GaAs, pair made of an arsenic-on-gallium antisite defect and the gallium vacancy, charge 0, spin 1/2, about C1 symmetry, nucleus: As with 3 Ga at 2.41 to 2.45 Å, 3.67 Å from the atom with the most spin; HSE06 (remark: probably depends on the cell's size; the isotropic part lacks core polarization; in a test radical the isotropic part was over 25% off the all-electron value); smallest-magnitude principal value of the ⁷⁵As hyperfine tensor: 89.4 MHz; intermediate-magnitude principal value of the ⁷⁵As hyperfine tensor: 90.9 MHz; largest-magnitude principal value of the ⁷⁵As hyperfine tensor: 138 MHz
the transition state of the gas-phase ligand exchange Sc(MeCp)3 + Al(CH3)3 → Sc(MeCp)2(CH3) + Al(MeCp)(CH3)2, singlet path, step 1 of 2; ωB97X-D3(BJ); scissile Sc–C bond distance: 2.58 Å; Sc–C Mayer BO (bond cleaved in the reaction): 1.31; scissile Al–C bond distance: 1.97 Å; Al–C Mayer BO (bond cleaved in the reaction): 0.99; d(Sc–C) for the bond formed by the reaction: 3.25 Å; Sc-C Mayer bond order (bond formed by the reaction): 0.13
amorphous InGaZnO_x (In/Ga/Zn molar ratio 1/4/1), O atom (bonded to 1 In and 3 Ga; 3.19 Å from the defect) at interstitial H (charge +1; as a hydroxyl; nearest metals Ga at 2.4 Å, In at 2.8 Å, Ga at 2.8 Å, Ga at 3.0 Å and In at 3.1 Å); r²SCAN (remark: such values missed their lab check; a learned potential made the glass); ¹⁷O QCC (C_Q): 2.55 MHz; asymmetry parameter of the nuclear quadrupole interaction: 0.47
inverse spinel Zn2SnO4 [P4122], arsenic substitutional on oxygen, Wyckoff site 8d, coordinated by 3 Zn and 1 Sn at an average distance of 2.04 Å; HSE06; minimum As–Zn interatomic distance in charge state -1: 2.28 Å; off-center distance of the As dopant, charge state -1: 0.35 Å
hexagonal AlN [P63mc], PKA on the Al sublattice, WZ, 4 bonds to N, 192-atom cell, 0 K, knock-on ≈3° off [0001], 3° from head-on with a bonded atom, impact parameter b = 0.1 Å to N 1.9 Å ahead, E_PKA = 106 eV, single run; r²SCAN (remark: not checked against measurements); total formation energy of the relaxed residual defects: 18.89 eV
tetragonal TiTaN2 [I41/amd], antimony substitutional on tantalum, chemically ordered alloy; PBEsol on r2SCAN geometries (remark: not checked against measurements); Sb impurity formation energy, referenced to bulk Sb and bulk Ta: 6.32 eV
amorphous InGaZnO_x (In/Ga/Zn molar ratio 2/1/3), Ga atom (bonded to 5 O; 3.69 Å from the defect) at interstitial H (charge -1; as H on metal; nearest metals Ga at 1.6 Å, In at 2.1 Å, In at 2.9 Å, Zn at 3.4 Å and Ga at 3.7 Å); LAK on r2SCAN geometries (remark: such values missed their lab check; a learned potential made the glass; usually not the lowest form at this charge; includes a lasting rearrangement of the glass); ⁷¹Ga C_Q: 12.8 MHz
the reaction SiH(CH3)3* → SiH(CH3)2* + CH3* on Mo(110) precovered with 2.3 acac per nm², 1.75 nm² cell, acac: acetylacetonate; r2SCAN+rVV10//rev-vdW-DF2 (remark: the same calculation in rev-vdW-DF2 missed its lab check on clean surfaces' barriers; the layer has a lower arrangement that the search missed; only an estimate, as no saddle converged; further bonds break past the saddle); ETS − EIS, with the adsorbed reactant as initial state: 1.03 eV; transition-state level on the energy profile, with the gas-phase reactant as zero: 0.55 eV